Simulation summary

compound	case	theory	remark	standard Gibbs energy change (ΔG°, 25 °C) [kJ mol⁻¹]
aqueous conversion of [Sn(C6H5N3)(OH)(H2O)2]⁺ (distorted seesaw, singlet, ligand bound by 1 ring N, protonated at ring N) to [Sn(C6H4N3)(H2O)3]⁺ (seesaw, singlet, ligand bound by 1 ring N)	balanced by liquid water; ligand, in any protonation state: benzotriazole	ωB97M-V/SMD//B3LYP-D4 with no outer waters	not checked against measurements	4.6
the aqueous conversion of [Ru(C10H12N2O8)(H2O)]⁻ (octahedral, doublet, ligand bound by 2 amine N and 3 carboxyl O) to [Ru(C10H12N2O8)]⁻ (octahedral, doublet, ligand bound by 2 amine N and 4 carboxyl O)	balanced by liquid water; ligand, in any protonation state: ethylenediaminetetraacetate	r²SCAN-D4/SMD//B3LYP-D4 with no outer waters	not checked against measurements	-14.8
the aqueous conversion of [TiO(CH4N2O)(OH)2(H2O)2] (distorted octahedral, singlet, ligand bound by 1 carbonyl O) to [Ti(CH4N2O)(OH)4] (trigonal bipyramidal, singlet, ligand bound by 1 carbonyl O)	balanced by liquid water; ligand, in any protonation state: urea	LC-ωPBE-D3(BJ)/SMD//B3LYP-D4 with no outer waters	not checked against measurements	-13.3
aqueous conversion of [Ti(C4H5O4)(OH)3(H2O)] (distorted octahedral, singlet, ligand bound by 2 carboxyl O, protonated at carboxyl O) to [Ti(C4H4O4)(OH)2(H2O)] (trigonal bipyramidal, singlet, ligand bound by 2 carboxyl O)	balanced by liquid water; ligand, in any protonation state: succinate	r²SCAN-D4/SMD//B3LYP-D4 with no outer waters	not checked against measurements	17.8
the aqueous conversion of [GaCl2(OH)(H2O)2] (trigonal bipyramidal, singlet) to [GaCl2(OH)(H2O)] (tetrahedral, singlet)	balanced by liquid water	ωB97M-V/SMD//B3LYP-D4 with no outer waters	not checked against measurements	-7.1
the aqueous conversion of [Cu(NO3)2(H2O)4] (octahedral, doublet, ligand bound by 2 O) to [Cu(NO3)2(H2O)2] (square planar, doublet, ligand bound by 2 O)	balanced by liquid water; ligand, in any protonation state: nitrate	PBE0-D3(BJ)/SMD//B3LYP-D4 with no outer waters	not checked against measurements	-2.7
aqueous conversion of [Ta(C7H3NO4)(OH)3(H2O)] (pentagonal bipyramidal, singlet, ligand bound by 2 carboxyl O and 1 ring N) to [TaO(C7H3NO4)(OH)(H2O)] (octahedral, singlet, ligand bound by 2 carboxyl O and 1 ring N)	balanced by liquid water; ligand, in any protonation state: dipicolinate	r²SCAN-D4/SMD//B3LYP-D4 with no outer waters	not checked against measurements	27.4
the aqueous conversion of [Zn(C4H2O4)(H2O)5] (octahedral, singlet, ligand bound by 1 carboxyl O) to [Zn(C4H2O4)(H2O)3] (trigonal bipyramidal, singlet, ligand bound by 2 carboxyl O)	balanced by liquid water; ligand, in any protonation state: maleate	ωB97M-V/SMD//B3LYP-D4 with 12 explicit outer waters and a learned potential's vibrations	not checked against measurements; unsure by about 10 kJ/mol	17.0
aqueous conversion of [Cu(C2H8N2)(OH)(H2O)2]⁺ (square pyramidal, doublet, ligand bound by 2 amine N) to [Cu(C2H8N2)(OH)(H2O)]⁺ (square planar, doublet, ligand bound by 2 amine N)	balanced by liquid water; ligand, in any protonation state: ethylenediamine	ωB97M-V/SMD//B3LYP-D4 with no outer waters	not checked against measurements	1.2
aqueous conversion of [Ti(C3H3O4)2(OH)2(H2O)] (distorted octahedral, singlet, ligand bound by 3 carboxyl O, protonated at carboxyl O ×2) to [Ti(C3H2O4)(C3H3O4)(OH)(H2O)2] (octahedral, singlet, ligand bound by 3 carboxyl O, protonated at carboxyl O)	balanced by liquid water; ligand, in any protonation state: malonate	PBE0-D3(BJ)/SMD//B3LYP-D4 with no outer waters	not checked against measurements	0.6
the aqueous conversion of [In(C4H4O6)(H2O)4]⁺ (octahedral, singlet, ligand bound by 1 alcohol O and 1 carboxyl O, protonated at alcohol O and carboxyl O) to [In(C4H5O6)(OH)(H2O)4]⁺ (octahedral, singlet, ligand bound by 1 carboxyl O, protonated at alcohol O ×2 and carboxyl O)	balanced by liquid water; ligand, in any protonation state: L-tartrate	PBE0-D3(BJ)/SMD//B3LYP-D4 with no outer waters	not checked against measurements	15.7
aqueous reaction [GeF4(OH)(H2O)]⁻ (OC-6, S = 0) → [GeF4(OH)]⁻ (TBPY-5, S = 0)	equation balanced using liquid H2O	ωB97M-V/SMD//B3LYP-D4 with no outer waters	not checked against measurements	-3.5
aqueous conversion of [NbO(C2H3O2)(OH)3(H2O)]⁻ (distorted octahedral, singlet, ligand bound by 1 carboxyl O) to [NbO(C2H3O2)(OH)3]⁻ (octahedral, singlet, ligand bound by 2 carboxyl O)	balanced by liquid water; ligand, in any protonation state: acetate	PBE0-D3(BJ)/SMD//B3LYP-D4 with no outer waters	not checked against measurements	-2.7
the aqueous conversion of [Cu(OH)2(H2O)3] (square pyramidal, doublet) to [Cu(OH)2(H2O)2] (square planar, doublet)	balanced by liquid water	r²SCAN-D4/SMD//B3LYP-D4 with no outer waters	not checked against measurements	-0.1
aqueous conversion of [Ta(NO3)(OH)4(H2O)] (distorted octahedral, singlet, ligand bound by 1 O) to [Ta(NO3)(OH)4] (octahedral, singlet, ligand bound by 2 O)	balanced by liquid water; ligand, in any protonation state: nitrate	r²SCAN-D4/SMD//B3LYP-D4 with no outer waters	not checked against measurements	9.7
aqueous conversion of [CeF2(H2O)6]⁺ (dodecahedral, doublet) to [CeF2(H2O)4]⁺ (octahedral, doublet)	equation balanced using liquid H2O	LC-ωPBE-D3(BJ)/SMD//B3LYP-D4 with no outer waters	not checked against measurements	-12.5
aqueous conversion of [Zn(C2H5O7P2)(H2O)4]⁻ (octahedral, singlet, ligand bound by 2 phosphoryl O, protonated at alcohol O and phosphoryl O) to [Zn(C2H5O7P2)(H2O)3]⁻ (trigonal bipyramidal, singlet, ligand bound by 2 phosphoryl O, protonated at alcohol O and phosphoryl O)	balanced by liquid water; ligand, in any protonation state: 1-hydroxyethane-1,1-diphosphonate	ωB97M-V/SMD//B3LYP-D4 with no outer waters	not checked against measurements	7.9
the aqueous conversion of [Ti(C2H5NO2)(OH)3(H2O)2]⁺ (distorted octahedral, singlet, ligand bound by 1 carboxyl O, protonated at amine N) to [TiO(C2H5NO2)(OH)(H2O)2]⁺ (square pyramidal, singlet, ligand bound by 1 carboxyl O, protonated at amine N)	balanced by liquid water; ligand, in any protonation state: glycinate	LC-ωPBE-D3(BJ)/SMD//B3LYP-D4 with no outer waters	not checked against measurements	-1.1
the aqueous conversion of [In(C4H13N3)(H2O)3]³⁺ (distorted octahedral, singlet, ligand bound by 3 amine N) to [In(C4H13N3)(H2O)4]³⁺ (capped trigonal prismatic, singlet, ligand bound by 3 amine N)	balanced by liquid water; ligand, in any protonation state: diethylenetriamine	PBE0-D3(BJ)/SMD//B3LYP-D4 with no outer waters	not checked against measurements	19.8
aqueous conversion of [Fe(C2H6NO)(H2O)4]²⁺ (octahedral, sextet, ligand bound by 1 alcohol O and 1 amine N) to [Fe(C2H7NO)(OH)(H2O)3]²⁺ (octahedral, sextet, ligand bound by 1 alcohol OH and 1 amine N, protonated at coordinated alcohol O)	balanced by liquid water; ligand, in any protonation state: ethanolamine	ωB97M-V/SMD//B3LYP-D4 with no outer waters	not checked against measurements	0.0
aqueous conversion of [Co(NH3)(H2O)5]³⁺ (octahedral, singlet) to [Co(NH3)(H2O)5]³⁺ (octahedral, quintet)	-	LC-ωPBE-D3(BJ)/SMD//B3LYP-D4 with no outer waters	not checked against measurements	61.4
the aqueous conversion of [Cu(C4H4NO2)(H2O)] (linear, singlet, ligand bound by 1 amide N) to [Cu(C4H4NO2)(H2O)2] (T-shaped, singlet, ligand bound by 1 amide N)	balanced by liquid water; ligand, in any protonation state: succinimidate	ωB97M-V/SMD//B3LYP-D4 with 12 explicit outer waters and a learned potential's vibrations	not checked against measurements; unsure by about 10 kJ/mol	20.0
aqueous conversion of [Cu(C3H4N2)(H2O)2]⁺ (distorted T-shaped, singlet, ligand bound by 1 ring N, protonated at ring N) to [Cu(C3H4N2)(H2O)3]⁺ (tetrahedral, singlet, ligand bound by 1 ring N, protonated at ring N)	balanced by liquid water; ligand, in any protonation state: imidazole	ωB97M-V/SMD//B3LYP-D4 with no outer waters	not checked against measurements	9.8
aqueous conversion of [Cu(C4H4O6)(H2O)2]⁻ (roughly seesaw, singlet, ligand bound by 2 alcohol OH, protonated at coordinated alcohol O ×2) to [Cu(C4H4O6)(H2O)]⁻ (T-shaped, singlet, ligand bound by 1 alcohol OH and 1 carboxyl O, protonated at alcohol O and coordinated alcohol O)	balanced by liquid water; ligand, in any protonation state: L-tartrate	LC-ωPBE-D3(BJ)/SMD//B3LYP-D4 with no outer waters	not checked against measurements	-11.7
the aqueous conversion of [RuF4(OH)(H2O)]⁻ (octahedral, triplet) to [RuF4(OH)(H2O)]⁻ (octahedral, singlet)	-	LC-ωPBE-D3(BJ)/SMD//B3LYP-D4 with no outer waters	not checked against measurements	87.0
the aqueous conversion of [CaCl(OH)(H2O)5] (distorted pentagonal bipyramidal, singlet) to [CaCl(OH)(H2O)3] (trigonal bipyramidal, singlet)	balanced by liquid water	PBE0-D3(BJ)/SMD//B3LYP-D4 with no outer waters	not checked against measurements	8.8
the aqueous conversion of [Fe(C4H4O6)(H2O)3] (octahedral, quintet, ligand bound by 1 alcohol OH and 2 carboxyl O, protonated at alcohol O and coordinated alcohol O) to [Fe(C4H4O6)(H2O)4] (octahedral, quintet, ligand bound by 2 carboxyl O, protonated at alcohol O ×2)	balanced by liquid water; ligand, in any protonation state: L-tartrate	PBE0-D3(BJ)/SMD//B3LYP-D4 with no outer waters	not checked against measurements	9.6
aqueous conversion of [Cu(C2H3O2)2(H2O)3] (square pyramidal, doublet, ligand bound by 2 carboxyl O) to [Cu(C2H3O2)2(H2O)4] (octahedral, doublet, ligand bound by 2 carboxyl O)	balanced by liquid water; ligand, in any protonation state: acetate	ωB97M-V/SMD//B3LYP-D4 with 12 explicit outer waters and a learned potential's vibrations	not checked against measurements; unsure by about 10 kJ/mol	3.0
the aqueous conversion of [SbCl2(OH)(H2O)] (seesaw, singlet) to [SbCl2(OH)] (trigonal pyramidal, singlet)	balanced by liquid water	r²SCAN-D4/SMD//B3LYP-D4 with no outer waters	not checked against measurements	0.3
the aqueous conversion of [VO2Cl2]⁻ (tetrahedral, singlet) to [VO2Cl2(H2O)]⁻ (trigonal bipyramidal, singlet)	balanced by liquid water	r²SCAN-D4/SMD//B3LYP-D4 with no outer waters	not checked against measurements	26.8
aqueous conversion of [TiO(C6H4O2)(OH)2]²⁻ (distorted square pyramidal, singlet, ligand bound by 2 phenolic O) to [Ti(C6H4O2)(OH)4]²⁻ (octahedral, singlet, ligand bound by 2 phenolic O)	balanced by liquid water; ligand, in any protonation state: catecholate	LC-ωPBE-D3(BJ)/SMD//B3LYP-D4 with no outer waters	not checked against measurements	21.6
aqueous conversion of [Fe(C4H5NO4)(H2O)3]⁺ (octahedral, sextet, ligand bound by 1 amine N and 2 carboxyl O) to [Fe(C4H6NO4)(OH)(H2O)2]⁺ (octahedral, sextet, ligand bound by 1 amine N and 2 carboxyl O, protonated at carboxyl O)	balanced by liquid water; ligand, in any protonation state: iminodiacetate	r²SCAN-D4/SMD//B3LYP-D4 with no outer waters	not checked against measurements	19.0